H/Si(111) at a coverage of one H on every top-layer Si atom, etch step (*Si)3SiBr + Br2(g) → (*Si)2SiBr2 + *SiBr (Br2 breaking the Si-Si back bond), 1.15 nm² supercell by rev-vdW-DF2//r2SCAN+rVV10 (remark: not checked against measurements) → adsorption energy of the pre-reaction complex (negative if exothermic) -0.35 eV